Al3ScN4 [Cm], Sc vacancy defect by hybrid DFT (HSE06) (remark: further charges may be stable) -> (2+/3+) defect level above the top of the valence band 1.36 eV, (2+/3+) defect level below the bottom of the conduction band 3.67 eV, (0/2+) defect level above the top of the valence band 1.73 eV, (0/2+) defect level below the bottom of the conduction band 3.29 eV, acceptor ionization energy (1-/0) 2.14 eV, (1-/0) defect level below the bottom of the conduction band 2.88 eV
Ca3SrGe2 [Pmc2_1], Ge vacancy defect, Wyckoff site 2a, x = 0, y = 0.36, z = 0.76 by r2SCAN with HSE06 band edges (remark: further charges may be stable) -> (1+/2+) defect level above the top of the valence band 0.48 eV, (1+/2+) defect level below the bottom of the conduction band 0.33 eV, (0/1+) defect level above the top of the valence band 0.80 eV, donor ionization energy (0/1+) 0.01 eV
SnHgCu2Te2Se2 [C2], Al substitutional on Sn by r2SCAN+rVV10 with HSE06 band edges -> acceptor ionization energy (1-/0) 0.04 eV, (1-/0) defect level below the bottom of the conduction band 0.33 eV
In2GeS4 [Pnma], Ga substitutional on Ge by DD-RSH-CAM -> (0/1+) defect level above the top of the valence band 0.87 eV, donor ionization energy (0/1+) 0.56 eV, acceptor ionization energy (1-/0) 0.98 eV, (1-/0) defect level below the bottom of the conduction band 0.45 eV
MgBa2B6O12 [R-3], Mg vacancy defect by hybrid DFT (HSE06) -> (1+/2+) defect level above the top of the valence band 0.67 eV, (1+/2+) defect level below the bottom of the conduction band 6.52 eV
CrVO4-type indium phosphate, C substitutional on O, 8f site, fractional coordinates 0, 0.25, 0.06 by r2SCAN with HSE06 band edges -> (1+/2+) defect level above the top of the valence band 1.64 eV, (1+/2+) defect level below the bottom of the conduction band 2.82 eV, (2-/1-) defect level above the top of the valence band 4.12 eV, (2-/1-) defect level below the bottom of the conduction band 0.35 eV
alpha-quartz silica, Hf substitutional on Si neighboring an Al substitutional on Si by hybrid DFT (HSE06) (remark: the host may rearrange around Al_Si–Hf_Si(+1)) -> (0/1+) defect level above the top of the valence band 0.08 eV, donor ionization energy (0/1+) 7.70 eV
InTm2Na3Se6 [C2/m], Mg substitutional on In by r2SCAN+rVV10 with HSE06 band edges (remark: further charges may be stable; 4f levels left out) -> acceptor ionization energy (1-/0) 0.29 eV, (1-/0) defect level below the bottom of the conduction band 1.91 eV
Ca2PtSnO6 [P21/c], O vacancy, site 4e at 0.14 0.2 0.45 by DD-RSH-CAM -> (2-/1-) defect level above the top of the valence band 3.51 eV, (2-/1-) defect level below the bottom of the conduction band 0.19 eV
chalcopyrite silver gallium selenide, Ag antisite on the Ga site by r2SCAN with HSE06 band edges (remark: further charges may be stable) -> (2-/1-) defect level above the top of the valence band 1.05 eV, (2-/1-) defect level below the bottom of the conduction band 0.35 eV
Ca4SrO5 [C2/m], O vacancy defect, multiplicity 2, Wyckoff letter c, fractional position 0, 0, 0.5 by r2SCAN with HSE06 band edges (remark: further charges may be stable) -> (1+/2+) defect level above the top of the valence band 2.29 eV, (1+/2+) defect level below the bottom of the conduction band 2.87 eV, (0/1+) defect level above the top of the valence band 3.93 eV, donor ionization energy (0/1+) 1.23 eV
Ca2Ge7O16 [P-4b2], Al substitutional on Ge, Wyckoff position 4g (0.37, 0.87, 0) by r2SCAN with HSE06 band edges -> acceptor ionization energy (1-/0) 1.68 eV, (1-/0) defect level below the bottom of the conduction band 3.37 eV
ZnMg3O4 [P4/mmm], Mg interstitial by DD-RSH-CAM (remark: further charges may be stable) -> (1+/2+) defect level above the top of the valence band 5.19 eV, (1+/2+) defect level below the bottom of the conduction band 1.30 eV, (0/1+) defect level above the top of the valence band 5.68 eV, donor ionization energy (0/1+) 0.81 eV
Zn4Se3S [R3m], F substitutional on S by DD-RSH-CAM -> (1-/1+) defect level above the top of the valence band 2.43 eV, (1-/1+) defect level below the bottom of the conduction band 0.67 eV
cubic scandium oxide, Zr substitutional on Sc neighboring a Zr substitutional on Sc by DFT (r2SCAN) -> (0/2+) defect level above the top of the valence band 3.93 eV, acceptor ionization energy (1-/0) 4.62 eV, (2-/1-) defect level above the top of the valence band 4.73 eV
SrAl2Se4 [Cccm], Tb on Sr's site by r2SCAN+rVV10 with HSE06 band edges (remark: 4f levels left out) -> (0/1+) defect level above the top of the valence band 3.18 eV, donor ionization energy (0/1+) 0.92 eV, acceptor ionization energy (1-/0) 3.83 eV, (1-/0) defect level below the bottom of the conduction band 0.27 eV, (2-/1-) defect level above the top of the valence band 4.08 eV, (2-/1-) defect level below the bottom of the conduction band 0.02 eV
ScAgCaS3 [P2_1/m], N substitutional on S, at (0.57, 0.25, 0.37) on a 2e lattice site by DD-RSH-CAM -> acceptor ionization energy (1-/0) 0.02 eV, (1-/0) defect level below the bottom of the conduction band 1.97 eV
alpha-Al2O3 [R-3c], Si on Al's site by PBE0 (remark: some electrons of Si_Al(-2) may be the host's own; some electrons of Si_Al(-3) may be the host's own) -> (3-/2-) defect level above the top of the valence band 8.27 eV
tilasite (CaMgAsO4F), As vacancy defect by hybrid DFT (HSE06) (remark: further charges may be stable) -> (1+/2+) defect level above the top of the valence band 1.76 eV, (1+/2+) defect level below the bottom of the conduction band 4.55 eV, (0/1+) defect level above the top of the valence band 3.33 eV, donor ionization energy (0/1+) 2.99 eV, acceptor ionization energy (1-/0) 3.50 eV, (1-/0) defect level below the bottom of the conduction band 2.81 eV
IrS2 (iridium disulfide) [Pnma], Cl substitutional on S, multiplicity 4, Wyckoff letter c, fractional position 0.49, 0.25, 0.72 by hybrid DFT (HSE06) (remark: further charges may be stable) -> (0/1+) defect level above the top of the valence band 1.08 eV, donor ionization energy (0/1+) 0.06 eV
K2AlF5·H2O [Cmcm], F antisite on the O site by r2SCAN with HSE06 band edges -> (1-/1+) defect level above the top of the valence band 4.85 eV, (1-/1+) defect level below the bottom of the conduction band 3.50 eV
MgSr2H6 [P-3m1], H vacancy defect by DD-RSH-CAM -> (0/1+) defect level above the top of the valence band 3.08 eV, donor ionization energy (0/1+) 1.48 eV, acceptor ionization energy (1-/0) 3.64 eV, (1-/0) defect level below the bottom of the conduction band 0.92 eV
wurtzite-stannite copper zinc germanium sulfide, N substitutional on S, Wyckoff site 2a, x = 0, y = 0.68, z = 0.36 by DD-RSH-CAM (remark: further charges may be stable) -> acceptor ionization energy (1-/0) 1.31 eV, (1-/0) defect level below the bottom of the conduction band 1.01 eV
BaMgAsF [P4/nmm], O on As's site by hybrid DFT (HSE06) -> (0/1+) defect level above the top of the valence band 2.04 eV, donor ionization energy (0/1+) 0.16 eV